Computed values

formula  case  method  remark  static sublimation energy (no vibrations) [kJ/mol]  sublimation enthalpy at 298 K [kJ/mol]  energy to separate the crystal into unrelaxed molecules [kJ/mol]  energy change of a free molecule on relaxing from its shape in the crystal [kJ/mol]
solid Bi(OtBu)3  molecular solid, space group P63, 6 formula units in the primitive cell  rev-vdW-DF2  this method missed its lab check on differences between like compounds; this functional's sublimation energies depend on the pseudopotentials  120.2  115.3  142.5  -22.3